Calculated properties

Compound, Space group, Case, Method, Remark, Result
bare amorphous Al2O3, -, "C atom (bonded to 3 H and Al; one of 2 alike) of intact adsorbed AlMe3, coverage 0.90 per nm²", PBEsol ΔSCF on r2SCAN+rVV10 geometries, "not checked against measurements; one small patch, and a learned potential made the glass; at best metastable, as a reacted form is lower", core-level C 1s binding-energy shift (relative to C bonded to 3 H and Al in gaseous AlMe3) -0.52 eV
monoclinic HfO2(-111) hydroxylated to 2.3 bridged and 2.3 terminal OH groups/nm², -, "C atom (in C9H21HfO3; bonded to H, O and 2 C; one of 3 alike) of the adsorbed product of the step O-H* + Hf(OiPr)4 → O-Hf(OiPr)3* + iPrOH, surface coverage 0.76 nm⁻²", PBEsol ΔSCF on r2SCAN+rVV10 geometries, not checked against measurements; the product may have lower forms, "core-level C 1s binding-energy shift (relative to C bonded to H, O and 2 C in gaseous Hf(OiPr)4) 0.02 eV"
(2×1)-reconstructed Si(100) surface with each dimer atom capped by one F, -, "C atom (in C4H10Al; bonded to 3 H and C; one of 2 alike) of reacted AlEt3 (split into C4H10AlF (with F from the slab, on F) and C2H5 (on Si)), surface coverage 0.85 nm⁻²", HSE06 ΔSCF on r2SCAN+rVV10 geometries, not checked against measurements; other products may be lower, core-level C 1s binding-energy shift (relative to C bonded to 3 H and C in gaseous AlEt3) -0.24 eV
(0001) face of beta-Si3N4 bearing 6.0 NH2 and 6.0 NH species per square nanometre, -, "C atom (in a molecule with no bond to the surface; bonded to O and 3 C; C-O 1.43 Å, C-C 1.52 to 1.53 Å; one of 3 alike) of intact adsorbed Hf(OtBu)4, surface coverage 0.67 nm⁻²", HSE06 ΔSCF on r2SCAN+rVV10 geometries, not checked against measurements, core-level C 1s binding-energy shift (relative to C bonded to O and 3 C in gaseous Hf(OtBu)4) -0.68 eV
bare C54-TiSi2(001), -, "C atom (in C3H9Si; bonded to 3 H and Si, and to Ti of the surface) of reacted SiMe3(OMe) (split into C3H9Si (on Si and Ti) and CH3O (on Ti)), coverage 0.64 per nm²", PBEsol ΔSCF on r2SCAN+rVV10 geometries, "not checked against measurements; the thin slab distorts; the surface is metastable, as it has a lower form; other products may be lower", "core-level C 1s binding-energy shift (relative to C bonded to 3 H and Si in gaseous SiMe3(OMe), after adding the adsorbate-free surface's work function) -1.52 eV"
hydroxylated (111)-oriented slab of bixbyite Y2O3 with 3.1 bridged OH groups per nm², -, "C atom (in C2H5O; bonded to 2 H, O and C) of reacted EtOH (split into C2H5O (on Y) and H (on O)), surface coverage 0.52 nm⁻²", r2SCAN ΔSCF on r2SCAN+rVV10 geometries, not checked against measurements; other products may be lower, "core-level C 1s binding-energy shift (relative to C bonded to 2 H, O and C in gaseous EtOH) -2.13 eV; initial-state part of the C 1s shift (relative to C bonded to 2 H, O and C in gaseous EtOH) -0.76 eV; final-state (screening) part of the C 1s shift (relative to C bonded to 2 H, O and C in gaseous EtOH) -1.37 eV"
α-cristobalite SiO2(101) with 4.9 single silanols per nm², -, "C atom (in C4H13N2O3Si; bonded to 3 H and N; one of 3 alike) of the adsorbed product of the step O-SiH(NMe2)2* + O3 → O-SiH(NMe2)(NMeCH2-OOOH)* (earlier: SiH(NMe2)3 binds at O-H and loses NMe2 as HNMe2), coverage 0.61 per nm²", r2SCAN ΔSCF on r2SCAN+rVV10 geometries, not checked against measurements; the product may have lower forms, core-level C 1s binding-energy shift (relative to C bonded to 3 H and N in gaseous SiH(NMe2)3) 0.26 eV; initial-state part of the C 1s shift (relative to C bonded to 3 H and N in gaseous SiH(NMe2)3) 0.87 eV; final-state (screening) part of the C 1s shift (relative to C bonded to 3 H and N in gaseous SiH(NMe2)3) -0.61 eV
"O-covered Mo(110) (0.50 ML, threefold sites, 2×1)", -, "C atom (in C4H9S; bonded to 2 H and 2 C; one of 2 alike) of reacted BuSH (split into C4H9S (on Mo) and H (on Mo)), surface coverage 0.89 nm⁻²", RPBE ΔSCF on r2SCAN+rVV10 geometries, not checked against measurements; other products may be lower; the hole is probably overscreened in this small cell, "core-level C 1s binding-energy shift (relative to C bonded to 2 H and 2 C in gaseous BuSH, the lower in binding energy of 2 such, after adding the adsorbate-free surface's work function) -0.95 eV"
fluorinated wurtzite ZnO(10-10) (F coverage 11.9 nm⁻²), -, "C atom (bonded to H and 2 C) of intact adsorbed hexafluoroacetylacetone (enol), surface coverage 0.75 nm⁻²", HSE06 ΔSCF on r2SCAN+rVV10 geometries, "not checked against measurements; the surface is metastable, as it has a lower form; at best metastable, as a reacted form is lower; a bond of the surface opens; less sure, as electrons probably drifted into a level that the hole pulls down", core-level C 1s binding-energy shift (relative to C bonded to H and 2 C in gaseous Hhfac) 0.31 eV
bare AlN(10-10), -, "C atom (bonded to 2 H, C and Al; one of 2 alike) of intact adsorbed AlEt3, coverage 1.08 per nm²", PBEsol ΔSCF on r2SCAN+rVV10 geometries, "not checked against measurements; partly dissociated, with a bond stretched by over 18%; at best metastable, as a reacted form is lower", "core-level C 1s binding-energy shift (relative to C bonded to 2 H, C and Al in gaseous AlEt3) -0.79 eV"
amorphous Ta2O5 surface with OH at an areal density of 4.7 nm⁻², -, "C atom (in C8H20N2OTa; bonded to 2 H, N and C; C-N 1.47 Å, C-C 1.52 Å) of the adsorbed product of the step O-Ta(NtBu)(NEt2)2* + H2O → O-Ta(NtBu)(NEt2)(OH)* + HNEt2 (earlier: Ta(NtBu)(NEt2)3 binds at O-H and loses NEt2 as HNEt2), surface coverage 0.79 nm⁻²", HSE06 ΔSCF on r2SCAN+rVV10 geometries, "not checked against measurements; one small patch, and a learned potential made the glass; the surface is metastable, as it has a lower form; the product may have lower forms", "core-level C 1s binding-energy shift (relative to C bonded to 2 H, N and C in gaseous Ta(NtBu)(NEt2)3, a mean over 6 such atoms) -0.02 eV"
pristine TiN(100), -, "C atom (bonded to 3 F, and to Ti of the surface) of intact adsorbed CF3, surface coverage 0.86 nm⁻²", PBEsol ΔSCF on r2SCAN+rVV10 geometries, not checked against measurements, "core-level C 1s binding-energy shift (relative to C bonded to 4 H in gaseous CH4, after adding the adsorbate-free surface's work function) 1.55 eV"
4H-SiC with SiO2 films on its polar faces (model 4), -, C atom (bonded to 1 C at 1.65 Å and 3 Si at 1.89 to 2.00 Å; 2.1 Å from the defect's centre; 1.3 Å into the 4H-SiC from the interface at the Si face (0001) of 4H-SiC) at a regular C-C bond with added 2 F (charge -2; 0.2 Å into the amorphous SiO2 from the interface at the Si face (0001) of 4H-SiC) in a stack, PBEsol ΔSCF on HSE06 geometries, atoms' shifts narrowly missed their lab check; one small model of the interface; the passivant doesn't stay bonded at the defect, core-level C 1s binding-energy shift (relative to the same atom without the defect) -1.09 eV; initial-state part of the C 1s shift (relative to the same atom without the defect) -1.07 eV; final-state (screening) part of the C 1s shift (relative to the same atom without the defect) -0.02 eV
clean W(110) surface, -, "C atom (in C5H4; bonded to H and 2 C, and to 2 W of the surface; one of 2 alike) of the adsorbed product of the step C5H5* → C5H4* + H* (earlier: Cp is adsorbed alone), surface coverage 0.88 nm⁻²", RPBE ΔSCF on r2SCAN+rVV10 geometries, not checked against measurements; the product may have lower forms, "core-level C 1s binding-energy shift (relative to C bonded to H and 2 C in gaseous CpH, C-C 1.35 to 1.46 Å, after adding the adsorbate-free surface's work function) -0.75 eV"
amorphous InGaZnO4 surface with OH at an areal density of 6.9 nm⁻², -, "C atom (in C12H33HfN4; bonded to 3 H and N; one of 4 alike) of reacted Hf(NEtMe)4 (turned into C12H33HfN4 (with H from the slab, on Ga and O)), surface coverage 0.43 nm⁻²", HSE06 ΔSCF on r2SCAN+rVV10 geometries, "not checked against measurements; one small patch, and a learned potential made the glass; the surface is metastable, as it has a lower form; other products may be lower", "core-level C 1s binding-energy shift (relative to C bonded to 3 H and N in gaseous Hf(NEtMe)4, a mean over 4 such atoms) -0.71 eV"
hydroxylated hexagonal La2O3(0001) surface at a coverage of 10.0 OH nm⁻², -, "C atom (in C6H17HfN2O; bonded to 2 H, N and C; one of 2 alike) of the adsorbed product of the step O-Hf(NEtMe)3* + H2O → O-Hf(NEtMe)2(OH)* + HNEtMe (earlier: Hf(NEtMe)4 binds at O-H and loses NEtMe as HNEtMe), surface coverage 0.83 nm⁻²", HSE06 ΔSCF on r2SCAN+rVV10 geometries, "not checked against measurements; one of several forms of this termination; the surface is metastable, as it has a lower form; the product may have lower forms; a little less sure, as it converged slowly", "core-level C 1s binding-energy shift (relative to C bonded to 2 H, N and C in gaseous Hf(NEtMe)4) -1.46 eV"
clean Pt(111) surface, -, "C atom (in CO; bonded to O, and to 3 Pt of the surface) of the adsorbed product of the step CCTBA → CO* + C11H10Co2O5* (CCTBA dissociates at its Co-C bond), surface coverage 0.94 nm⁻²", r2SCAN ΔSCF on r2SCAN+rVV10 geometries, not checked against measurements; the program warned about the relaxation's electronic state; the product may have lower forms, "core-level C 1s binding-energy shift (relative to C bonded to O and Co in gaseous CCTBA, a mean over 6 such atoms, after adding the adsorbate-free surface's work function) -1.71 eV; initial-state part of the C 1s shift (relative to C bonded to O and Co in gaseous CCTBA, a mean over 6 such atoms, after adding the adsorbate-free surface's work function) 0.96 eV; final-state (screening) part of the C 1s shift (relative to C bonded to O and Co in gaseous CCTBA, a mean over 6 such atoms, after adding the adsorbate-free surface's work function) -2.67 eV"
distorted cubic TaN(100) without adsorbates, -, "C atom (bonded to 2 F and C, and to Ta of the surface; C-F 1.38 to 1.42 Å, C-C 1.53 Å, C-surface Ta 2.27 Å) of intact adsorbed hexafluorobutadiene, surface coverage 0.65 nm⁻²", RPBE ΔSCF on r2SCAN+rVV10 geometries, "not checked against measurements; the thin slab distorts; the surface is metastable, as it has a lower form; the slab is probably too thin, so it may be 0.4 eV off; at best metastable, as a reacted form is lower", "core-level C 1s binding-energy shift (relative to C bonded to 2 F and C in gaseous C4F6, after adding the adsorbate-free surface's work function) -4.47 eV"
clean (101) face of TiO2 in the anatase structure, -, "C atom (bonded to 2 F and 2 C; one of 4 alike) of intact adsorbed octafluorocyclobutane, surface coverage 0.86 nm⁻²", PBEsol ΔSCF on r2SCAN+rVV10 geometries, not checked against measurements, core-level C 1s binding-energy shift (relative to C bonded to 2 F and 2 C in gaseous C4F8) -0.78 eV
"bare Ge(100), with buckled dimers (p(2×2))", -, "C atom (bonded to 3 H and N; one of 8 alike) of intact adsorbed Sn(NMe2)4, coverage 0.78 per nm²", r2SCAN ΔSCF on r2SCAN+rVV10 geometries, "not checked against measurements; at best metastable, as a reacted form is lower; less sure, as electrons probably drifted into a level that the hole pulls down", core-level C 1s binding-energy shift (relative to C bonded to 3 H and N in gaseous Sn(NMe2)4) 0.13 eV; final-state (screening) part of the C 1s shift (relative to C bonded to 3 H and N in gaseous Sn(NMe2)4) -1.39 eV
Ir(111)-(2×2) with 0.25 ML of O in fcc sites, -, "C atom (bonded to H and C, and to 2 Ir of the surface) of intact adsorbed C2H2, surface coverage 0.98 nm⁻²", PBEsol ΔSCF on r2SCAN+rVV10 geometries, not checked against measurements; a bond of the surface opens, "core-level C 1s binding-energy shift (relative to C bonded to H and C in gaseous C2H2, after adding the adsorbate-free surface's work function) -2.14 eV"
bare Co(0001), -, "C atom (bonded to 3 H and C) of intact adsorbed BuSH, coverage 1.19 per nm²", PBEsol ΔSCF on r2SCAN+rVV10 geometries, "not checked against measurements; at best metastable, as a reacted form is lower; the hole is probably overscreened in this small cell", "core-level C 1s binding-energy shift (relative to C bonded to 3 H and C in gaseous BuSH, after adding the adsorbate-free surface's work function) -0.76 eV"
clean Ta(110) surface, -, "C atom (bonded to O and 2 C, and to Ta of the surface; one of 2 alike) of intact adsorbed hexafluoroacetylacetone (enol), surface coverage 0.81 nm⁻²", PBEsol ΔSCF on r2SCAN+rVV10 geometries, not checked against measurements, "core-level C 1s binding-energy shift (relative to C bonded to O and 2 C in gaseous Hhfac, a mean over 2 such atoms, after adding the adsorbate-free surface's work function) -3.45 eV"
4H-silicon carbide, "P6_3mc, no. 186", "substitutional arsenic on the silicon site paired with substitutional sulfur on the carbon site, 4H polytype, charge +1, on the Si site with 4 C at 1.89 to 1.90 Å and the C site with 4 Si at 1.88 to 1.90 Å, atom: C with 3 Si at 1.86 to 1.92 Å and 1 As at 1.92 Å, 1.9 Å from the defect", HSE06 ΔSCF on r2SCAN geometries, such values missed their lab check, core-level C 1s binding-energy shift (relative to the same site in the perfect crystal) 0.62 eV; core-level C 1s binding-energy shift (relative to the mean over C's sites in the perfect crystal) 0.64 eV
bare Ru(0001), -, "C atom (bonded to 3 H and N; one of 6 alike) of intact adsorbed ZrCp(NMe2)3, coverage 0.99 per nm²", RPBE ΔSCF on r2SCAN+rVV10 geometries, "not checked against measurements; partly dissociated, with a bond stretched by over 18%", "core-level C 1s binding-energy shift (relative to C bonded to 3 H and N in gaseous ZrCp(NMe2)3, after adding the adsorbate-free surface's work function) -0.22 eV"
bare monoclinic ZrO2(-111), -, "C atom (bonded to 3 H and O) of intact adsorbed SiMe3(OMe), coverage 0.75 per nm²", r2SCAN ΔSCF on r2SCAN+rVV10 geometries, "not checked against measurements; at best metastable, as a reacted form is lower", core-level C 1s binding-energy shift (relative to C bonded to 3 H and O in gaseous SiMe3(OMe)) -0.23 eV; initial-state part of the C 1s shift (relative to C bonded to 3 H and O in gaseous SiMe3(OMe)) 1.08 eV; final-state (screening) part of the C 1s shift (relative to C bonded to 3 H and O in gaseous SiMe3(OMe)) -1.31 eV